Computed values

compound, space group, functional, "phonon-limited resistivity at 77 K by Ziman's formula in r2SCAN, with any correction for spin-orbit coupling [μΩ cm]"
Sc₄AsTe₃, "Cmmm, #65", "the Boltzmann equation for a metal (r²SCAN, scaled by Ziman's formula, with PBEsol's spin-orbit correction)", 7.33
Cu₃HfTe₄, "P4̄3m, #215", "the Boltzmann equation for a metal (r²SCAN, scaled by Ziman's formula, with PBEsol's spin-orbit correction)", 19.62
Ta₄SnC₂, "Cmcm, #63", "the Boltzmann equation for a metal (r²SCAN, scaled by Ziman's formula, with PBEsol's spin-orbit correction)", 16.37
TaMo4, I4/mmm, "the Boltzmann equation for a metal (r²SCAN, scaled by Ziman's formula, with PBEsol's spin-orbit correction)", 0.61